Computed values

crystal	symmetry	case	measured	method	result
Cu2FeSiTe4	Fmm2	-	-	SevenNet-0 (machine-learned potential)	polycrystalline shear modulus in the Voigt-Reuss-Hill approximation 10.65 GPa; E_Hill 29.82 GPa; Poisson's ratio (Voigt–Reuss–Hill average) 0.399; isotropic aggregate VP 3.376 km s⁻¹; polycrystalline shear wave velocity 1.383 km s⁻¹; Debye temperature (elastic) 155.6 K
wurtzite CuI	P63mc	-	-	SevenNet-l3i5 (machine-learned potential)	polycrystalline shear modulus in the Voigt-Reuss-Hill approximation 13.66 GPa; E_Hill 36.88 GPa; stiffness matrix element C11 58.88 GPa; stiffness matrix element C12 34.13 GPa; stiffness matrix element C13 28.05 GPa; stiffness matrix element C33 71.23 GPa
tetragonal W4VGeSi9	I4mm, no. 107	-	-	MACE-MPA-0 (machine-learned potential)	polycrystalline shear modulus in the Voigt-Reuss-Hill approximation 171.6 GPa; E_Hill 423.2 GPa; stiffness matrix element C11 457.3 GPa; stiffness matrix element C12 180.8 GPa; stiffness matrix element C13 138.4 GPa; stiffness matrix element C33 551.9 GPa
orthorhombic Ni6MoZr	Pmm2, no. 25	-	-	SevenNet-l3i5 (machine-learned potential)	polycrystalline shear modulus in the Voigt-Reuss-Hill approximation 42.42 GPa; E_Hill 118.3 GPa
Sr2HfRuO6	P4/mmm	-	-	SevenNet-l3i5 (machine-learned potential)	polycrystalline shear modulus in the Voigt-Reuss-Hill approximation 86.33 GPa; E_Hill 220.6 GPa; Poisson's ratio (Voigt–Reuss–Hill average) 0.277; isotropic aggregate VP 6.405 km s⁻¹; polycrystalline shear wave velocity 3.555 km s⁻¹; Debye temperature (elastic) 496.5 K
germanane (GeH)	P-3m1, no. 164	-	-	r2SCAN+rVV10	polycrystalline shear modulus in the Voigt-Reuss-Hill approximation 19.85 GPa; E_Hill 47.24 GPa; stiffness matrix element C11 109.8 GPa; stiffness matrix element C12 27.63 GPa; stiffness matrix element C13 6.88 GPa
orthorhombic CdCaSSe	Pmm2, no. 25	-	-	PET-OMat-S (machine-learned potential)	polycrystalline shear modulus in the Voigt-Reuss-Hill approximation 8.38 GPa; E_Hill 23.53 GPa; Poisson's ratio (Voigt–Reuss–Hill average) 0.404; isotropic aggregate VP 3.820 km s⁻¹; polycrystalline shear wave velocity 1.534 km s⁻¹; Debye temperature (elastic) 165.1 K
trigonal PtTiRb4Cl12	P-3m1, no. 164	-	-	PET-MAD-S 1.6+D3(BJ) (machine-learned potential)	polycrystalline shear modulus in the Voigt-Reuss-Hill approximation 7.99 GPa; E_Hill 20.79 GPa; stiffness matrix element C11 42.10 GPa; stiffness matrix element C12 12.68 GPa; stiffness matrix element C13 5.82 GPa; stiffness matrix element C33 28.57 GPa
trigonal AlGaBN3	P3m1, no. 156	-	-	PET-OMat-S (machine-learned potential)	polycrystalline shear modulus in the Voigt-Reuss-Hill approximation 85.81 GPa; E_Hill 226.9 GPa; stiffness matrix element C11 306.8 GPa; stiffness matrix element C12 196.2 GPa; stiffness matrix element C13 98.06 GPa; stiffness matrix element C33 530.2 GPa
orthorhombic K6Cl5Br	Cmmm, no. 65	-	-	PET-OMAD-S (machine-learned potential)	polycrystalline shear modulus in the Voigt-Reuss-Hill approximation 10.69 GPa; E_Hill 27.33 GPa
tetragonal SnTiBa2O6	P4/mmm, no. 123	-	-	MACE-MPA-0 (machine-learned potential)	polycrystalline shear modulus in the Voigt-Reuss-Hill approximation 89.69 GPa; E_Hill 223.1 GPa; stiffness matrix element C11 254.5 GPa; stiffness matrix element C12 87.31 GPa; stiffness matrix element C13 89.51 GPa; stiffness matrix element C33 264.4 GPa
trigonal Al3As2Sb	P3m1, no. 156	fixed Ga3As2Sb cell	-	DFT (PBE)	polycrystalline shear modulus in the Voigt-Reuss-Hill approximation 34.92 GPa; E_Hill 87.29 GPa; stiffness matrix element C11 109.7 GPa; stiffness matrix element C12 34.10 GPa; stiffness matrix element C13 29.07 GPa
LiPSe2	Cc	-	-	r2SCAN+D3(BJ)	polycrystalline shear modulus in the Voigt-Reuss-Hill approximation 17.78 GPa; E_Hill 43.58 GPa; Poisson's ratio (Voigt–Reuss–Hill average) 0.226; isotropic aggregate VP 3.596 km s⁻¹; polycrystalline shear wave velocity 2.141 km s⁻¹
monoclinic Sn5Si7	Cm, no. 8	-	-	PET-MAD-S 1.6 (machine-learned potential)	polycrystalline shear modulus in the Voigt-Reuss-Hill approximation 35.27 GPa; E_Hill 88.94 GPa; Poisson's ratio (Voigt–Reuss–Hill average) 0.261; Vickers hardness (empirical model) 5.326 GPa; isotropic aggregate VP 5.077 km s⁻¹; polycrystalline shear wave velocity 2.887 km s⁻¹
tetragonal MgFeCo2	P4/mmm, no. 123	-	-	MACE-MPA-0 (machine-learned potential)	polycrystalline shear modulus in the Voigt-Reuss-Hill approximation 69.50 GPa; E_Hill 176.6 GPa; stiffness matrix element C11 200.7 GPa; stiffness matrix element C12 90.22 GPa; stiffness matrix element C13 102.8 GPa; stiffness matrix element C33 163.7 GPa
GaP	-	-	shear modulus = 56.5 GPa, Young's modulus = 140 GPa, C11 = 141.2 GPa (zincblende, single crystal, 300 K, n-type, 1-8e16 cm-3), C12 = 62 GPa (zincblende, 300 K), C44 = 70.5 GPa (single crystal, 298 K), Poisson's ratio = 0.31 (single crystal)	GFN1-xTB (tight binding)	polycrystalline shear modulus in the Voigt-Reuss-Hill approximation 39.47 GPa; E_Hill 99.37 GPa; stiffness matrix element C11 105.6 GPa; stiffness matrix element C12 50.25 GPa; stiffness matrix element C44 50.09 GPa; Poisson's ratio (Voigt–Reuss–Hill average) 0.259